β-NaFeO2-type MgSiN₂ | a fit to the RPA's screening (on r2SCAN's bands) | inverse screening length μ: 1.40 Å⁻¹
Al1 As1 Se1 Zn1 [R3m, rhombohedral] | a fit to the RPA's screening (on r2SCAN's bands) | inverse screening length μ: 1.20 Å⁻¹